Calculations on BaMgTe₂O₇ (No. 40) (uniaxial [100] strain of +1.5%) with HSE06@PBE yield a calculated E_g of 3.75 eV.
With HSE06@PBE, we obtain for zinc hafnium tin oxide (Zn₂HfSnO₆) (No. 146) (external pressure of 8 GPa) a calculated E_g of 4.84 eV.
With LDA (VWN), we obtain for GaN (P63/mmc) a calculated E_g of 1.14 eV. As measured, GaN (P63mc) has a band gap of 3.39 eV (bulk).
Calculations on indium aluminum phosphide (InAl₅P₆) (No. 8) with HSE06@PBE yield a calculated E_g of 2.45 eV.
Calculations on the Ti-Mo-Co compound Ti₂Mo₃Co₃ (No. 38) with WC yield a calculated E_g of 0.00 eV.
Calculations on zirconium tantalum tungsten carbide (ZrTaWC₃) (No. 164) (uniaxial ε_[1-100] = -2.4%, ε_⊥ = 0) with GGA-PBE yield a calculated E_g of 0.00 eV.
With HSE, we obtain for magnesium cadmium oxide (Mg₅Cd₂O₇) (No. 12) (-1% (001) biaxial strain) a calculated E_g of 3.22 eV.
Calculations on manganese magnesium selenide (MnMgSe₂) (No. 160) with GGA-PBEsol (remark: not the ground state) yield a calculated E_g of 0.69 eV.
With GGA-PBEsol, we obtain for Sr3Ca3Au2ZnHg (Amm2) (+2.4% biaxial strain in the (001) plane, other dimensions held) a calculated E_g of 0.00 eV.
Calculations on 4H-zinc(II) sulfide (No. 186) (-0.8% (0001) biaxial strain) with revPBE yield a calculated E_g of 2.17 eV. As measured, unstrained ZnS (4H, P63mc) has a band gap of 3.85 eV.
Calculations on IrCo (R-3m) (-0.8% biaxial strain in the (0001) plane) with GGA-PBEsol yield a calculated E_g of 0.00 eV.
With LDA (VWN), we obtain for the Ni-Ru compound NiRu (No. 123) a calculated E_g of 0.00 eV.